First-principles data

When YVOSe2 (C2/m) is calculated with HISS, the maximum atom-resolved spin moment is 1.946 μB.